{"compound": "alpha-quartz silica", "space_group": "P3_221, #154", "system": "defect pair of a sulfur atom occupying an oxygen lattice site and a phosphorus atom occupying a silicon lattice site (SO–PSi), charge 0, spin 1/2, about C1 symmetry, nucleus: S with 1 Si at 2.06 Å and 1 P at 2.23 Å, part of the defect, 2.23 Å from the atom with the most spin", "method": "PBEsol on HSE06 geometries", "remark": "this charge is never the stable one; the isotropic part lacks core polarization", "isotropic component of the sulfur-33 hyperfine interaction [MHz]": 33.9, "³³S anisotropic hf interaction constant b (A_parallel = a_iso + 2b) [MHz]": 36.7}